At the DFT (r2SCAN) level, an In atom (bonded to 6 O at 2.01 to 2.48 Å) in amorphous oxide with a metal composition of In:Ga:Zn = 2:1:2 (quenched structure 4, no defects) (remark: such values missed their lab check, which had only other elements; a learned potential made the glass) shows a quadrupole coupling C_Q of ¹¹⁵In of -370 MHz and a field-gradient asymmetry η of 0.44.
At the HSE06 on r2SCAN geometries level, an In atom (bonded to 5 O at 2.04 to 2.39 Å) in low-density non-crystalline InGaZnO4 (mass density 5.53 g/cm³) (quenched structure 5, no defects) (remark: such values missed their lab check, which had only other elements; a learned potential made the glass) shows a quadrupole coupling C_Q of ¹¹⁵In of 311 MHz.
According to LAK on r2SCAN geometries, an In atom (bonded to 6 O at 2.09 to 2.41 Å) in In2O3 (amorphous) (quenched structure 4, no defects) (remark: such values missed their lab check, which had only other elements; a learned potential made the glass) has a quadrupole coupling C_Q of ¹¹⁵In of -317 MHz.
According to DFT (r2SCAN), an In atom (bonded to 5 O; 2.81 Å from the defect) at interstitial H (charge -1; as a hydroxyl; nearest metals In at 2.5 Å, In at 2.6 Å, In at 2.8 Å, In at 2.8 Å and Zn at 3.4 Å) in amorphous In-Ga-Zn oxide (In:Ga:Zn = 10:1:1) (remark: such values missed their lab check, which had only other elements; a learned potential made the glass; it may ionize in a larger cell; metals trap two of the electrons, and in HSE06 such forms are almost never as stable as charge +1) has a quadrupole coupling C_Q of ¹¹⁵In of -343 MHz and a field-gradient asymmetry η of 0.63.
According to HSE06 on r2SCAN geometries, an In atom (bonded to 6 O; 2.82 Å from the defect) at interstitial H (charge +1; as a hydroxyl; nearest metals Zn at 2.3 Å, In at 2.6 Å, In at 2.8 Å, In at 2.9 Å and Zn at 3.2 Å) in non-crystalline In-Zn oxide of metal composition In:Zn = 1:2 (remark: such values missed their lab check, which had only other elements; a learned potential made the glass) has a quadrupole coupling C_Q of ¹¹⁵In of 206 MHz.
According to LAK on r2SCAN geometries, an In atom (bonded to 5 O; to 6 O without the defect; 2.52 Å from the defect) at an O vacancy (charge +2; the missing O was bonded to 2 In, 1 Ga and 1 Zn; nearest metals Zn at 2.1 Å, In at 2.5 Å, In at 2.5 Å, Ga at 2.7 Å and In at 3.5 Å) in amorphous oxide with a metal composition of In:Ga:Zn = 3:1:1 (remark: such values missed their lab check, which had only other elements; a learned potential made the glass; includes a lasting rearrangement of the glass) has a quadrupole coupling C_Q of ¹¹⁵In of 116 MHz.
At the HSE06 on r2SCAN geometries level, an In atom (bonded to 6 O and 1 H; to 6 O without the defect; 2.32 Å from the defect) at interstitial H (charge -1; as H on metal; nearest metals Ga at 1.5 Å, In at 2.3 Å, In at 2.9 Å, In at 3.1 Å and In at 3.3 Å) in amorphous In-Ga-Zn oxide (In:Ga:Zn = 2:1:1) (remark: such values missed their lab check, which had only other elements; a learned potential made the glass; usually not the lowest form at this charge; includes a lasting rearrangement of the glass) shows a quadrupole coupling C_Q of ¹¹⁵In of 177 MHz.
At the LAK on r2SCAN geometries level, an In atom (bonded to 5 O; 2.87 Å from the defect) at an O vacancy holding two H (charge 0; as two H on metals; the missing O was bonded to 2 In and 2 Ga; nearest metals Ga at 1.7 Å, Ga at 2.2 Å, In at 2.4 Å, In at 2.4 Å and Zn at 3.6 Å) in amorphous oxide with a metal composition of In:Ga:Zn = 4:2:3 (remark: such values missed their lab check, which had only other elements; a learned potential made the glass) shows a quadrupole coupling C_Q of ¹¹⁵In of -123 MHz.